First-principles data

crystal  space group  method  remark  result
CsScBiH  P3m1  r2SCAN+D3(BJ)-ATM  doubtful  hole mass (harmonic mean over directions) 2.209 m_e
K4CdP2  R-3m, No. 166  WC  -  hole mass (harmonic mean over directions) 2.086 m_e
NaAg3Cl3Br  P4/mmm  r2SCAN+D3(BJ)-ATM  -  hole mass (harmonic mean over directions) 0.586 m_e; highest zone-centre vibration of the computed cell 213.2 cm⁻¹; energy of mixing from Na4Cl3Br and Ag4Cl3Br in the Pm-3m structure 3.598 meV/atom
Sr2MnSnO6  I4/m, No. 87  SOGGA  doubtful  hole mass (harmonic mean over directions) 2.537 m_e
YAgSe2  P-42_1m, No. 113  r2SCAN+D3(BJ)  -  hole mass (harmonic mean over directions) 0.540 m_e
Al3BP3N  Pmm2, No. 25  AM05  doubtful  hole mass (harmonic mean over directions) 0.535 m_e
YLuH4S4Cl2  Pm, No. 6  r2SCAN+rVV10  doubtful  hole mass (harmonic mean over directions) 0.876 m_e
magnesium hafnate (MgHfO3)  R-3, No. 148  WC  doubtful  hole mass (harmonic mean over directions) 2.105 m_e